Calculated properties

free-standing (100) slab of polar orthorhombic (Pca21) Hf₀.₅Zr₀.₅O₂ with 6 cation layers, polar axis c, Hf and Zr in alternate planes, 1×2 cell, bare, doped with 1 La for Hf and 1 F for O per 51 Å² cell, dopants in the outermost cation layer at the face with the lower vacuum level before doping | r2SCAN+rVV10 (remark: not checked against measurements; the doped film is only metastable; the k-mesh can miss a band edge) | ionisation energy at the face with the higher vacuum level before doping: 7.58 eV | ionization energy of the face with the lower pre-doping vacuum level: 6.51 eV | electron affinity of the surface that had the higher vacuum level before doping: 3.43 eV | EA at the face with the lower vacuum level prior to doping: 2.35 eV | calculated bandgap energy (counting any surface states): 4.15 eV
dissociation of adsorbed CH₃C(CH₂)(CH₃)NH₂ into adsorbed CH₃C(CH)(CH₃)NH₂ and H on W(110) | RPBE//rev-vdW-DF2 (remark: not checked against measurements) | ΔE of reaction with adsorbates at infinite separation: -0.62 eV